compound & symmetry & system & theory & ionization potential [eV] \\
\hline
BaCl2 & P63/mmc & (11-24) surface & r2SCAN+rVV10 & 6.78 \\
SiPN$_3$(010) surface & Cc, #9 & - & r²SCAN & 6.74 \\
LuCuO$_3$(11$\bar{2}$0) surface & P6$_3$cm, #185 & - & r2SCAN+U & 5.93 \\
potassium ferrite(110) surface & Pna2$_1$, #33 & - & r2SCAN+U & 3.31 \\